formula	symmetry	case	functional	remark	result	measured
Ta2CuAl	#47	Ta_Cu^{×}, 32-atom supercell, referenced to the pure elements	MACE-MPA-0 (machine-learned potential)	-	formation energy 0.4 eV	-
L12 NbCo3	#221	-	vdW-DF-cx	doubtful: it includes the strain energy of another functional's geometry	formation energy -0.2 eV per atom	NbCo3 (phase not stated): formation enthalpy -0.153 eV/atom (298 K)
MoN	P63/mmc	Sn substituting for Mo (site 1 of 2), 1 in 16	PET-OMAD-S (machine-learned potential)	-	substitution energy 3.9 eV	-
CdZnIn4O8	F-43m	neutral In vacancy, 28-atom cell, from the pure elements	rSCAN	doubtful: it includes the strain energy of another functional's geometry	formation energy 9.1 eV	-